YMn2Si2 [I4/mmm], (100) surface, 7.7 Å film by TM -> N(E) within ~0.2 eV of EF 0.573 states/eV per atom, spin polarization around the Fermi energy -3.30 %, maximum spin magnetic moment on a single atom 2.889 μ_B
Mg2AgInSe4 [Cm] by OFR2 -> calculated Eg^dir 0.343 eV
Mn₄GeS₈(001) slab [F-43m, #216], t_film = 4.6 Å by LDA (remark: doubtful: it includes the strain energy of another functional's geometry) -> surface energy γ 0.4 J m⁻²
AgTi₄C₃ [P6₃/mmc, #194], boron substituting for carbon (B_{C}) (site 2 of 2), 5.56% B-doped by HSE06 -> N(E) within ~0.4 eV of EF 0.330 states/eV per atom
Mo₂WTaN₄ [C2, #5], neutral carbon in an interstitial position (Cᵢ), supercell of 24 atoms by r2SCAN -> N(E) within ~0.4 eV of EF 0.388 states/eV per atom
Rb2NiS2, (010) film, about 11 Å thick (on the ordered crystal's own axes), with O for the outermost S by PBEsol -> IP 2.3 eV
Sn₈Pt₃Ni₅ [C2/m, #12] by BEEF-vdW (remark: doubtful: it includes the strain energy of another functional's geometry) -> enthalpy of formation -0.3 eV/atom
TaLaBa₂O₆ [C2/m, #12], manganese substituting for tantalum (Mn_{Ta}), sublattice concentration 1/4 by r²SCAN+rVV10 -> net spin magnetic moment per cell 2 μ_B, maximum spin magnetic moment on a single atom 2.194 μ_B
SnAu₂SrSe₄(010) slab [I222, #23], t_film = 11.8 Å by LDA -> electron affinity (EA) 4.6 eV
Al₇Ta₆ [R-3m, #166] by PET-OMat-S (machine-learned potential) -> volume per atom 16 Å^3/atom
ZnCd₂MgTe₄ [Cm, #8] by MACE-MPA-0 (machine-learned potential) -> enthalpy of formation -0.6 eV/atom
Pd₆MoTi [Pmm2, #25] by r²SCAN+SOC -> N(E) within ~0.4 eV of EF 0.638 states/eV per atom
Fe2NiP [P1], Mo substituting for Fe (next to 7 Fe, 3 Ni and 4 P), 1 in 16 by r2SCAN -> substitution energy E_sub 0.2 eV
TlHgKTe [F-43m, #216] by HSE06 -> calculated Eg^dir 1.729 eV
SrZrO3 [C2/c], (110) surface, 11.1 Å film by optB88-vdW -> IP 4.5 eV
zinc-blende gallium(III) nitride, chromium substituting for gallium (Cr_{Ga}), 6.25% Cr-doped by PBEsol -> net spin magnetic moment per cell 2.926 μ_B, maximum spin magnetic moment on a single atom 2.216 μ_B